Simulation summary

formula; case; functional; remark; result
c-[CCCHCH(O)CHCH]* + O* → c-[CCCHCCH(O)CH]* + OH* on Ir(100); -; harmonic transition-state theory on r2SCAN+rVV10//rev-vdW-DF2; the same calculation in rev-vdW-DF2 missed its lab check on barriers; "lg(kf/s⁻¹) at 200 °C, site-normalised, unit coverages -1.2; lg(kf/s⁻¹) at 300 °C, site-normalised, unit coverages 1.3; lg(kf/s⁻¹) at 400 °C, site-normalised, unit coverages 3.0; log₁₀(k_−1/s⁻¹), reverse step, per site with θ = 1 for each reacting adsorbate, T = 300 °C 8.8"
reaction Rh(EtCp)(chd)* → Rh(chd)* + (EtCp)* on Rh(111) precovered with 7.6 O per nm²; 1.57 nm² cell, chd: 1,3-cyclohexadiene; harmonic transition-state theory on r2SCAN+rVV10//rev-vdW-DF2; "the same calculation in rev-vdW-DF2 missed its lab check on clean surfaces' barriers; the energy of spin polarization is rev-vdW-DF2's; the layer rearranges into a lower form than its reference; includes a transfer of charge that depends on the cell, and is probably overstated; the layer has a lower arrangement that the search missed; counts from the reactant's rearranged layer; the top may be too high, as its layer is in a higher form than the reactant's; the search may have missed a lower arrangement of the layer; DFT didn't follow the whole path; the slab's lower magnetic state isn't used; may be too fast, as any rise to the separated fragments isn't counted"; "log₁₀ of the forward rate constant kf (s⁻¹) at 200 °C -0.8; log₁₀ of the forward rate constant kf (s⁻¹) at 300 °C 1.4; log₁₀ of the forward rate constant kf (s⁻¹) at 400 °C 2.9"
hydrogen abstraction from H2O2* by hfac* yielding OOH* and Hhfac* on the (111) face of copper; Hhfac: hexafluoroacetylacetone (enol), hfac: hexafluoroacetylacetonate; harmonic transition-state theory on RPBE//rev-vdW-DF2; a lower minimum lies just before the saddle; "lg(kf/s⁻¹) at 200 °C, site-normalised, unit coverages 10.9; lg(kf/s⁻¹) at 300 °C, site-normalised, unit coverages 10.8; lg(kf/s⁻¹) at 400 °C, site-normalised, unit coverages 10.7"
the reaction Al(EtCp)(CH3)* → Al(CH3)* + (EtCp)* on Al-terminated NiAl(100); -; harmonic transition-state theory on optB88-vdW//rev-vdW-DF2; "the same calculation in rev-vdW-DF2 missed its lab check on barriers; an adsorbate's ring lies on the surface, and has nearly left its metal"; "log₁₀ of the forward rate constant kf (s⁻¹) at 200 °C 9.2; log₁₀ of the forward rate constant kf (s⁻¹) at 300 °C 10.0; log₁₀ of the forward rate constant kf (s⁻¹) at 400 °C 10.6"
elementary step SiH4* → SiH3* + H* on tetragonal MoSi2(112) (Si termination) with CO pre-adsorbed at 9.7 per nm²; 1.24 nm² cell; harmonic transition-state theory on optB88-vdW//rev-vdW-DF2; "the same calculation in rev-vdW-DF2 missed its lab check on clean surfaces' barriers; the surface itself rearranges; an adsorbed state may be short-lived; the layer has a lower arrangement that the search missed; may include a further rebuilding of the surface"; "log₁₀ of the forward rate constant kf (s⁻¹) at 200 °C -22.4; log₁₀ of the forward rate constant kf (s⁻¹) at 300 °C -16.5; log₁₀ of the forward rate constant kf (s⁻¹) at 400 °C -12.3"
decomposition of surface-bound SiCl2OCH3 to surface-bound SiClOCH3 and Cl on Si-terminated ZrSi2(021) (c < a < b); -; harmonic transition-state theory on r2SCAN+rVV10//rev-vdW-DF2; the same calculation in rev-vdW-DF2 missed its lab check on barriers; "log₁₀ of the forward rate constant kf (s⁻¹) at 200 °C 1.9; log₁₀ of the forward rate constant kf (s⁻¹) at 300 °C 3.8; log₁₀ of the forward rate constant kf (s⁻¹) at 400 °C 5.1; log₁₀(k_−1/s⁻¹), reverse step, per site with θ = 1 for each reacting adsorbate, T = 300 °C 0.0"
dissociation of SiI3* into SiI2* and I* on the Si-terminated HfSi(210) surface (lattice parameters b < c < a); -; harmonic transition-state theory on r2SCAN+rVV10//rev-vdW-DF2; "the same calculation in rev-vdW-DF2 missed its lab check on barriers; an adsorbate has partly split; further bonds break past the saddle"; "log₁₀ of the forward rate constant kf (s⁻¹) at 200 °C 12.1; log₁₀ of the forward rate constant kf (s⁻¹) at 300 °C 12.1; log₁₀ of the forward rate constant kf (s⁻¹) at 400 °C 12.1"
HCO* → CH* + O* on C-precovered, Si-terminated Mo3Si(110) (11.1 C/nm²); 1.35 nm² cell; harmonic transition-state theory on rev-vdW-DF2; "this method missed its lab check on clean surfaces' barriers; the surface itself rearranges; the layer rearranges into a lower form than its reference; the layer has a lower arrangement that the search missed; counts from the reactant's rearranged layer; may include a further rebuilding of the surface"; "log₁₀ of the forward rate constant kf (s⁻¹) at 200 °C 3.2; log₁₀ of the forward rate constant kf (s⁻¹) at 300 °C 5.0; log₁₀ of the forward rate constant kf (s⁻¹) at 400 °C 6.3"
AlH(CH3)2Cl* + Cu* ⟶ Al(CH3)2Cl* + CuH* on the mixed Al-Cu termination of the θ phase of CuAl2, (101) face; -; harmonic transition-state theory on optB88-vdW//rev-vdW-DF2; "the same calculation in rev-vdW-DF2 missed its lab check on barriers; a bond is so stretched that an adsorbate may be little more than its pieces; the saddle has no imaginary mode on a rigid slab"; "lg(kf/s⁻¹) at 200 °C, site-normalised, unit coverages 9.3; lg(kf/s⁻¹) at 300 °C, site-normalised, unit coverages 9.9; lg(kf/s⁻¹) at 400 °C, site-normalised, unit coverages 10.3"
the reaction Si2Cl6* → 2 SiCl3* on Co/Si-terminated CoSi2(110); -; harmonic transition-state theory on optB88-vdW//rev-vdW-DF2; "the same calculation in rev-vdW-DF2 missed its lab check on barriers; DFT didn't follow the whole path"; "log₁₀ of the forward rate constant kf (s⁻¹) at 200 °C 7.7; log₁₀ of the forward rate constant kf (s⁻¹) at 300 °C 8.4; log₁₀ of the forward rate constant kf (s⁻¹) at 400 °C 9.0; log₁₀(k_−1/s⁻¹), reverse step, per site with θ = 1 for each reacting adsorbate, T = 300 °C -4.3; log10 γ at 300 °C, γ = reaction probability per gas-surface collision -2.5"
reaction Ru(CH3)Cp(CO)2* → Ru(CH3)(CO)2* + (Cp)* on Ru(0001) precovered with 10.1 H per nm²; 1.59 nm² cell; harmonic transition-state theory on rev-vdW-DF2; "this method missed its lab check on clean surfaces' barriers; the search may have missed a lower arrangement of the layer; DFT didn't follow the whole path; may be too fast, as any rise to the separated fragments isn't counted"; "log₁₀ of the forward rate constant kf (s⁻¹) at 200 °C 7.1; log₁₀ of the forward rate constant kf (s⁻¹) at 300 °C 8.4; log₁₀ of the forward rate constant kf (s⁻¹) at 400 °C 9.3; decadic logarithm of the reactive sticking coefficient at 300 °C in the absence of blocking by the layer 0.0"
reaction Al(CH3)2Cl* → Al(CH3)Cl* + CH3* on Al-terminated RuAl(100) precovered with 1.9 chd per nm²; 1.61 nm² cell, chd: 1,3-cyclohexadiene; harmonic transition-state theory on r2SCAN+rVV10//rev-vdW-DF2; "the same calculation in rev-vdW-DF2 missed its lab check on clean surfaces' barriers; may be too fast, as any rise to the separated fragments isn't counted"; "log₁₀ of the forward rate constant kf (s⁻¹) at 200 °C 1.5; log₁₀ of the forward rate constant kf (s⁻¹) at 300 °C 3.6; log₁₀ of the forward rate constant kf (s⁻¹) at 400 °C 5.1; decadic logarithm of the reactive sticking coefficient at 300 °C in the absence of blocking by the layer 0.0"
surface reaction NH2* + O* ⟶ NH* + OH* on the Si/Ti-terminated Ti5Si3(0001) slab; -; harmonic transition-state theory on RPBE//rev-vdW-DF2; "the program warned about an electronic state; an adsorbed atom has sunk below the surface; a much lower path may exist"; "lg(kf/s⁻¹) at 200 °C, site-normalised, unit coverages -10.5; lg(kf/s⁻¹) at 300 °C, site-normalised, unit coverages -6.5; lg(kf/s⁻¹) at 400 °C, site-normalised, unit coverages -3.6"
reaction Hf(NH3)Cp2Cl* → Hf(HCl)(NH2)Cp2* on Hf/N-terminated HfN(100); -; harmonic transition-state theory on optB88-vdW//rev-vdW-DF2; "the same calculation in rev-vdW-DF2 missed its lab check on barriers; only an estimate, as no saddle converged; a reactant or product has no intact minimum"; "log₁₀ of the forward rate constant kf (s⁻¹) at 200 °C -8.1; log₁₀ of the forward rate constant kf (s⁻¹) at 300 °C -4.2; log₁₀ of the forward rate constant kf (s⁻¹) at 400 °C -1.5"
the reaction TaCl5* → TaCl4* + Cl* on Si-terminated TaSi2(10-12) precovered with 3.9 N(CH3)2 per nm²; 1.53 nm² cell; harmonic transition-state theory on r2SCAN+rVV10//rev-vdW-DF2; "the same calculation in rev-vdW-DF2 missed its lab check on clean surfaces' barriers; the layer rearranges into a higher form than its reference, and a lower one may exist; the barrier may be far too high, as the top wasn't joined to the reactant; no saddle, as the path falls straight to the products; may be too fast, as any rise to the separated fragments isn't counted"; "log₁₀ of the forward rate constant kf (s⁻¹) at 200 °C -0.5; log₁₀ of the forward rate constant kf (s⁻¹) at 300 °C 1.6; log₁₀ of the forward rate constant kf (s⁻¹) at 400 °C 3.0; decadic logarithm of the reactive sticking coefficient at 300 °C in the absence of blocking by the layer -9.3"
detachment of the C(CHCH3)CHCHCHCH ring from Ni(cyclo[C(CHCH3)CHCHCHCH])* on Ni(111), with both the ring and Ni remaining adsorbed; -; harmonic transition-state theory on RPBE//rev-vdW-DF2; an adsorbate's ring lies on the surface, and has nearly left its metal; "log₁₀ of the forward rate constant kf (s⁻¹) at 200 °C 8.2; log₁₀ of the forward rate constant kf (s⁻¹) at 300 °C 8.9; log₁₀ of the forward rate constant kf (s⁻¹) at 400 °C 9.4"
reaction Ir(CH2CHCH2)* → Ir(CH2CHCH)* + H* on Si-terminated IrSi(011) (axes b < a < c) precovered with 2.5 Cl per nm²; 1.57 nm² cell; harmonic transition-state theory on optB88-vdW//rev-vdW-DF2; "the same calculation in rev-vdW-DF2 missed its lab check on clean surfaces' barriers; the barrier may be too low, as DFT didn't follow the whole path"; "log₁₀ of the forward rate constant kf (s⁻¹) at 200 °C -5.3; log₁₀ of the forward rate constant kf (s⁻¹) at 300 °C -1.9; log₁₀ of the forward rate constant kf (s⁻¹) at 400 °C 0.4; log₁₀(k_−1/s⁻¹), reverse step, per site with θ = 1 for each reacting adsorbate, T = 300 °C 4.3"
reaction ZrCp2Cl* → ZrCp2* + Cl* on Al-terminated D023-ZrAl3(110); -; harmonic transition-state theory on optB88-vdW//rev-vdW-DF2; "the same calculation in rev-vdW-DF2 missed its lab check on barriers; the barrier may be far too high, as the path may not begin at the reactant's lowest pose"; "log₁₀ of the forward rate constant kf (s⁻¹) at 200 °C 3.1; log₁₀ of the forward rate constant kf (s⁻¹) at 300 °C 4.7; log₁₀ of the forward rate constant kf (s⁻¹) at 400 °C 5.9; log₁₀(k_−1/s⁻¹), reverse step, per site with θ = 1 for each reacting adsorbate, T = 300 °C 6.2"
elementary step CoH(PF3)4* → Co(PF3)4* + H* on CoSi(100) (Co/Si termination, P precoverage 5.1 nm⁻²); 1.56 nm² cell; harmonic transition-state theory on rev-vdW-DF2; this method missed its lab check on clean surfaces' barriers; "log₁₀ of the forward rate constant kf (s⁻¹) at 200 °C 3.5; log₁₀ of the forward rate constant kf (s⁻¹) at 300 °C 5.1; log₁₀ of the forward rate constant kf (s⁻¹) at 400 °C 6.2; log10 γ at 300 °C, γ = reaction probability per gas-surface collision -8.1"
the reaction Mo(C6H6)* → Mo(cyclo[CCHCHCHCHCH])* + H* on Si-terminated Mo5Si3(110); -; harmonic transition-state theory on optB88-vdW//rev-vdW-DF2; the same calculation in rev-vdW-DF2 missed its lab check on barriers; "log₁₀ of the forward rate constant kf (s⁻¹) at 200 °C -4.5; log₁₀ of the forward rate constant kf (s⁻¹) at 300 °C -1.5; log₁₀ of the forward rate constant kf (s⁻¹) at 400 °C 0.5; log₁₀(k_−1/s⁻¹), reverse step, per site with θ = 1 for each reacting adsorbate, T = 300 °C 4.5"
NH3* + Br* → NH2* + HBr* over Mo(321) at an Br precoverage of 6.3 per nm²; 1.11 nm² cell; harmonic transition-state theory on r2SCAN+rVV10//rev-vdW-DF2; "the same calculation in rev-vdW-DF2 missed its lab check on clean surfaces' barriers; the layer rearranges into a higher form than its reference, and a lower one may exist"; "lg(kf/s⁻¹) at 200 °C, site-normalised, unit coverages -5.2; lg(kf/s⁻¹) at 300 °C, site-normalised, unit coverages -2.1; lg(kf/s⁻¹) at 400 °C, site-normalised, unit coverages 0.1"
surface reaction SiH3Cl* → SiH3* + Cl* over NiSi(111) (Ni/Si termination) at an iPr-dad coverage of 0.6 per nm²; 1.54 nm² cell, iPr-dad: 1,4-diisopropyl-1,4-diazabutadiene; harmonic transition-state theory on optB88-vdW//rev-vdW-DF2; "the same calculation in rev-vdW-DF2 missed its lab check on clean surfaces' barriers; an adsorbed state may be short-lived; the saddle is mainly another motion than the bond's breaking; further bonds break past the saddle"; "log₁₀ of the forward rate constant kf (s⁻¹) at 200 °C 9.2; log₁₀ of the forward rate constant kf (s⁻¹) at 300 °C 9.6; log₁₀ of the forward rate constant kf (s⁻¹) at 400 °C 9.9"
loss of one H atom from adsorbed CH3N(CH2)CH2CH2N to the surface, forming CH2N(CH2)CH2CH2N* and H*, on Al-terminated Ni2Al3(10-11); -; harmonic transition-state theory on r2SCAN+rVV10//rev-vdW-DF2; the same calculation in rev-vdW-DF2 missed its lab check on barriers; "log₁₀ of the forward rate constant kf (s⁻¹) at 200 °C -3.6; log₁₀ of the forward rate constant kf (s⁻¹) at 300 °C -0.8; log₁₀ of the forward rate constant kf (s⁻¹) at 400 °C 1.3; log₁₀(k_−1/s⁻¹), reverse step, per site with θ = 1 for each reacting adsorbate, T = 300 °C -3.4"
reaction AlH2(N(CH3)2)* → AlH2* + N(CH3)2* on Al/Cu-terminated η2-CuAl(001) (axes b < c < a); -; harmonic transition-state theory on RPBE//rev-vdW-DF2; -; "log₁₀ of the forward rate constant kf (s⁻¹) at 200 °C 2.9; log₁₀ of the forward rate constant kf (s⁻¹) at 300 °C 4.7; log₁₀ of the forward rate constant kf (s⁻¹) at 400 °C 6.0; log₁₀(k_−1/s⁻¹), reverse step, per site with θ = 1 for each reacting adsorbate, T = 300 °C 7.9; log10 γ at 300 °C, γ = reaction probability per gas-surface collision -0.4"